Computed values

ordered Hf₀.₅Zr₀.₅O₂ (space group Pc), complex formed by C on the O site and Sc on the Hf site (C_O–Sc_Hf), polar orthorhombic phase, Hf and Zr in alternate (001) planes, charge +2, spin 1/2, on the O site with 1 Hf and 2 Zr at a mean 2.11 Å, about C1 symmetry, nucleus: Sc with 6 O at 2.04 to 2.17 Å and 1 C at 2.26 Å, part of the defect, 2.26 Å from the atom with the most spin | HSE06 | integrated spin magnetization in the atom's Voronoi volume: 0.081 electrons | s-projected spin magnetization within the atom's PAW sphere: 0.002 electrons | p-orbital spin population in the atom's PAW sphere: 0.012 electrons | atomic d spin population ρd (PAW sphere): 0.072 electrons
Ga1 N1, complex formed by B on the Ga site and Mn on the Ga site (B_Ga–Mn_Ga), charge 0, spin 2, about C1 symmetry, nucleus: Mn with 4 N at 1.98 to 2.00 Å, part of the defect and with the most spin | HSE06 | integrated spin magnetization in the atom's Voronoi volume: 3.855 electrons | s-projected spin magnetization within the atom's PAW sphere: 0.027 electrons | p-orbital spin population in the atom's PAW sphere: 0.056 electrons | atomic d spin population ρd (PAW sphere): 3.677 electrons
baddeleyite-type HfO₂, complex formed by F on the O site and Y on the Hf site (F_O–Y_Hf), charge +1, spin 1/2, on the O site with 3 Hf at a mean 2.08 Å, about C1 symmetry, nucleus: Y with 6 O at 2.15 to 2.40 Å and 1 F at 2.23 Å, part of the defect, 2.4 Å from the atom with the most spin | PBEsol on HSE06 geometries | integrated spin magnetization in the atom's Voronoi volume: 0.000 electrons
4H-SiC (space group P63mc), S on C's site next to Ti on Si's site, 4H polytype, charge 0, spin 1, on the quasi-cubic site of C and the quasi-cubic site of Si, about C3v symmetry, nucleus: Si with 3 C at 1.84 to 1.86 Å and 1 S at 2.16 Å, 3.73 Å from the atom with the most spin, mean of 3 alike | HSE06 | integrated spin magnetization in the atom's Voronoi volume: 0.033 electrons | s-projected spin magnetization within the atom's PAW sphere: 0.005 electrons | p-orbital spin population in the atom's PAW sphere: 0.010 electrons | atomic d spin population ρd (PAW sphere): 0.003 electrons
Si, complex formed by a substitutional Au atom and a Mn interstitial (Au_Si–Mnᵢ), charge 0, spin 2, about Cs symmetry, nucleus: Mn with 9 Si at 2.50 to 2.77 Å and 1 Au at 2.54 Å, part of the defect and with the most spin | HSE06 (remark: sensitive to the k-mesh) | integrated spin magnetization in the atom's Voronoi volume: 4.133 electrons | s-projected spin magnetization within the atom's PAW sphere: 0.040 electrons | p-orbital spin population in the atom's PAW sphere: 0.032 electrons | atomic d spin population ρd (PAW sphere): 3.942 electrons
O4 Si1 Zr1 (space group I4₁/amd), complex formed by P on the Si site and a vacancy on the O sublattice (P_Si–V_O), charge 0, spin 1/2, about Cs symmetry, nucleus: Zr with 7 O at 2.15 to 2.29 Å, with the most spin | PBEsol on HSE06 geometries | integrated spin magnetization in the atom's Voronoi volume: 0.394 electrons
Ge, substitutional Mo atom (Mo_Ge), at the measured lattice, charge 0, spin 1, about Td symmetry, nucleus: Mo with 4 Ge at 2.48 to 2.49 Å, part of the defect and with the most spin | r2SCAN on HSE06 geometries | integrated spin magnetization in the atom's Voronoi volume: 1.860 electrons
monoclinic ZrO₂ (space group P2₁/c), complex formed by Nb on the Zr site and a F interstitial (Nb_Zr–Fᵢ), charge -1, spin 1/2, about C1 symmetry, nucleus: Zr with 7 O at 2.04 to 2.30 Å, 3.8 Å from the atom with the most spin | r2SCAN on HSE06 geometries | integrated spin magnetization in the atom's Voronoi volume: 0.010 electrons
Al1 N1, complex formed by Mg on the Al site and S on the N site (Mg_Al–S_N), charge +1, spin 1/2, about Cs symmetry, nucleus: S with 3 Al at 2.19 to 2.22 Å and 1 Mg at 2.35 Å, part of the defect, 3.16 Å from the atom with the most spin | DD-PBE0 on HSE06 geometries | integrated spin magnetization in the atom's Voronoi volume: 0.052 electrons
rutile SnO2 (space group P42/mnm), Cd on Sn's site, charge +1, spin 3/2, about C1 symmetry, nucleus: Sn with 6 O at 2.05 to 2.07 Å, 3.77 Å from the atom with the most spin, mean of 2 alike | DD-PBE0 on HSE06 geometries | integrated spin magnetization in the atom's Voronoi volume: -0.002 electrons
zircon-type HfSiO₄, complex formed by N on the O site and Ti on the Hf site (N_O–Ti_Hf), charge 0, spin 1/2, about Cs symmetry, nucleus: Hf with 7 O at 2.10 to 2.28 Å and 1 N at 2.31 Å, 2.31 Å from the atom with the most spin | PBEsol on HSE06 geometries | integrated spin magnetization in the atom's Voronoi volume: -0.009 electrons
zinc-blende SiGe (space group F-43m), Ga on Si's site next to interstitial H, an ordered alloy, charge -1, spin 1/2, about Cs symmetry, nucleus: Si with 4 Ge at 2.39 to 2.40 Å, 8.23 Å from the atom with the most spin, mean of 2 alike | HSE06 (remark: this charge is never the stable one; probably depends on the cell's size) | integrated spin magnetization in the atom's Voronoi volume: 0.016 electrons | s-projected spin magnetization within the atom's PAW sphere: 0.003 electrons | p-orbital spin population in the atom's PAW sphere: 0.004 electrons
In1 P1, complex formed by S on the P site and a vacancy on the P sublattice (S_P–V_P), charge +1, spin 1/2, about C1 symmetry, nucleus: P with 4 In at 2.55 to 2.57 Å, 2.57 Å from the atom with the most spin | HSE06 (remark: this charge is never the stable one) | integrated spin magnetization in the atom's Voronoi volume: 0.059 electrons | s-projected spin magnetization within the atom's PAW sphere: 0.006 electrons | p-orbital spin population in the atom's PAW sphere: 0.027 electrons | atomic d spin population ρd (PAW sphere): 0.001 electrons
As1 Ga1, Ti on the Ga site (Ti_Ga), charge 0, spin 1/2, about D2d symmetry, nucleus: Ga with 4 As at 2.45 to 2.46 Å, 4.04 Å from the atom with the most spin, mean of 8 alike | HSE06 | integrated spin magnetization in the atom's Voronoi volume: 0.006 electrons | s-projected spin magnetization within the atom's PAW sphere: 0.003 electrons | p-orbital spin population in the atom's PAW sphere: 0.004 electrons
rutile GeO2 (space group P42/mnm), Hg on Ge's site, charge 0, spin 1, about D2h symmetry, nucleus: Hg with 6 O at 2.06 to 2.08 Å, part of the defect and with the most spin | r2SCAN on HSE06 geometries | integrated spin magnetization in the atom's Voronoi volume: 0.517 electrons
C-type Y₂O₃, Co on the Y site (Co_Y), charge +2, spin 3, on the Y site with 6 O at a mean 2.28 Å, about C1 symmetry, nucleus: Co with 4 O at 1.83 to 1.85 Å, part of the defect and with the most spin | DD-PBE0 on HSE06 geometries (remark: a lower, rearranged state exists) | integrated spin magnetization in the atom's Voronoi volume: 3.326 electrons
Mg1 O1, complex formed by Ti on the Mg site and a H interstitial (Ti_Mg–Hᵢ), charge 0, spin 1/2, about Cs symmetry, nucleus: Ti with 1 H at 1.62 Å and 6 O at 2.15 to 2.18 Å, part of the defect and with the most spin | r2SCAN on HSE06 geometries | integrated spin magnetization in the atom's Voronoi volume: 0.887 electrons
sinoite (Si₂N₂O), complex formed by Al on the Si site and Al on the Si site (Al_Si–Al_Si), charge -1, spin 1/2, about C1 symmetry, nucleus: Si with 1 O at 1.62 Å and 3 N at 1.71 to 1.73 Å, 1.73 Å from the atom with the most spin | HSE06 | integrated spin magnetization in the atom's Voronoi volume: 0.005 electrons | s-projected spin magnetization within the atom's PAW sphere: -0.004 electrons | p-orbital spin population in the atom's PAW sphere: -0.008 electrons | atomic d spin population ρd (PAW sphere): 0.007 electrons
β-Ga2O3 (space group C2/m), Se on O's site, charge +3, spin 1/2, on the O site with 3 Ga at a mean 1.91 Å, about C1 symmetry, nucleus: Se with 1 O at 1.78 Å and 3 Ga at 2.51 to 2.89 Å, part of the defect and with the most spin | DD-PBE0 on HSE06 geometries (remark: this charge is never the stable one) | integrated spin magnetization in the atom's Voronoi volume: 0.588 electrons
rutile TiO₂, Ta on the Ti site (Ta_Ti), charge 0, spin 1/2, about C2v symmetry, nucleus: Ti with 6 O at 1.93 to 2.00 Å, 3.56 Å from the atom with the most spin, mean of 2 alike | PBEsol on HSE06 geometries (remark: the defect's images may have set the spin's place) | integrated spin magnetization in the atom's Voronoi volume: 0.026 electrons
theta-Al₂O₃ (space group C2/m), complex formed by N on the O site and a vacancy on the Al sublattice (N_O–V_Al), charge -1, spin 1/2, on the Al site with 4 O at a mean 1.77 Å and the O site with 3 Al at a mean 1.79 Å, about C1 symmetry, nucleus: Al with 5 O at 1.82 to 1.97 Å and 1 N at 2.02 Å, part of the defect, 2.02 Å from the atom with the most spin | PBEsol on HSE06 geometries (remark: this charge is never the stable one) | integrated spin magnetization in the atom's Voronoi volume: 0.002 electrons
alpha-quartz SiO₂ (space group P3₂21), complex formed by Zr on the Si site and a F interstitial (Zr_Si–Fᵢ), charge 0, spin 1/2, about C1 symmetry, nucleus: Si with 4 O at 1.61 to 1.63 Å, 3.53 Å from the atom with the most spin | PBEsol on HSE06 geometries | integrated spin magnetization in the atom's Voronoi volume: 0.000 electrons
zinc-blende GaP (space group F-43m), N on P's site next to a vacancy of Ga, charge -2, spin 1/2, about C1 symmetry, nucleus: P with 4 Ga at 2.36 to 2.41 Å, 3.96 Å from the atom with the most spin | PBEsol on HSE06 geometries | integrated spin magnetization in the atom's Voronoi volume: 0.041 electrons
hexagonal La₂O₃ (space group P3̄m1), complex formed by Hf on the La site and a vacancy on the La sublattice (Hf_La–V_La), charge +1, spin 1/2, about C1 symmetry, nucleus: Hf with 6 O at 2.09 to 2.17 Å, part of the defect, 3.99 Å from the atom with the most spin | r2SCAN on HSE06 geometries (remark: a lower, rearranged state exists) | integrated spin magnetization in the atom's Voronoi volume: 0.000 electrons